Compound	Space group	System	Theory	Quadrupole coupling eQVzz/h of ⁶⁹Ga [MHz]	Net spin on the atom (in its Voronoi cell) [electrons]
wurtzite GaN	P63mc, #186	Sc–vacancy complex (ScGa–VN), charge +2, spin 1/2, about Cs symmetry, nucleus: Ga with 3 N at 1.88 to 1.89 Å, 3.35 Å from the atom with the most spin	DD-PBE0 on HSE06 geometries	91.2	0.117